DFT results

barium tantalum nitride (Ba₂TaN₃) in C2/c
functional: DFT (r2SCAN)
optical dielectric constant calculated with r2SCAN: 5.72

sodium thallium selenide (NaTlSe₂) in R3̄m
functional: DFT (r2SCAN)
optical dielectric constant calculated with r2SCAN: 8.92